Computed values

crystal, symmetry, case, theory, remark, result, measured
CdZnSSe, P3m1, -, GGA-PBEsol, -, Hill-averaged shear modulus G_H 21.41 GPa; modulus of elasticity (Hill average) 57.66 GPa; C11 91.20 GPa; C12 49.68 GPa; C13 42.75 GPa, -
Fe4CoNi, Amm2, -, MEAM (force field), -, Hill-averaged shear modulus G_H 66.38 GPa; modulus of elasticity (Hill average) 178.3 GPa, -
InGaPAs, R3m, -, PET-OMat-S (machine-learned potential), -, Hill-averaged shear modulus G_H 33.74 GPa; modulus of elasticity (Hill average) 84.87 GPa; C11 108.5 GPa; C12 37.10 GPa; C13 28.06 GPa; C33 122.3 GPa, -
Ti2TaCo6Pt3, Pmm2, -, EAM (force field), -, Hill-averaged shear modulus G_H 65.01 GPa; modulus of elasticity (Hill average) 176.0 GPa; Hill-averaged Poisson ratio 0.354; longitudinal acoustic velocity (polycrystalline average) 4.797 km s⁻¹; transverse elastic wave velocity in the polycrystal 2.281 km s⁻¹; θ_D^el 321.1 K, -
YIn2N3, P-3m1, -, GGA-PBE, -, Hill-averaged shear modulus G_H 83.74 GPa; modulus of elasticity (Hill average) 213.1 GPa; C11 298.2 GPa; C12 97.54 GPa; C13 80.28 GPa, -
GeSi2C3, P63mc, lattice fixed to that of SnSi2C3, r²SCAN, -, Hill-averaged shear modulus G_H 159.2 GPa; modulus of elasticity (Hill average) 338.7 GPa; C11 362.0 GPa; C12 32.90 GPa; C13 -0.46 GPa, -
Zr2NbSnTe8, P2/m, -, MACE-MPA-0 (machine-learned potential), doubtful: it relaxed to a cell whose proportions differ from the given one's by over 8%, Hill-averaged shear modulus G_H 9.53 GPa; modulus of elasticity (Hill average) 22.96 GPa, -
ZrTaTi2Si4, Cmmm, -, PET-OMAD-S (machine-learned potential), -, Hill-averaged shear modulus G_H 43.27 GPa; modulus of elasticity (Hill average) 117.5 GPa, -
TiSiO4 (titanium orthosilicate), P2, -, MACE-MPA-0 (machine-learned potential), -, Hill-averaged shear modulus G_H 20.27 GPa; modulus of elasticity (Hill average) 45.55 GPa, -
Eu3GaO, Pm-3m, -, GGA-PBE, -, Hill-averaged shear modulus G_H 26.82 GPa; modulus of elasticity (Hill average) 68.29 GPa; C11 82.83 GPa; C12 33.79 GPa; C44 28.48 GPa; largest local magnetic moment (spin contribution) 6.593 μB, -
cinnabar-type cadmium telluride, -, lattice fixed to that of HgTe, r²SCAN, -, Hill-averaged shear modulus G_H 17.33 GPa; modulus of elasticity (Hill average) 45.00 GPa; C11 56.98 GPa; C12 21.98 GPa; C13 28.92 GPa; C33 63.56 GPa, "unstrained CdTe (F-43m): shear modulus 14.2 GPa; unstrained CdTe (zincblende, F-43m): Young's modulus 37 GPa"
AlVO4 (aluminum vanadate), Cmmm, -, GGA-PBE, -, Hill-averaged shear modulus G_H 114.6 GPa; modulus of elasticity (Hill average) 289.0 GPa; Hill-averaged Poisson ratio 0.261; longitudinal acoustic velocity (polycrystalline average) 9.280 km s⁻¹; transverse elastic wave velocity in the polycrystal 5.277 km s⁻¹, -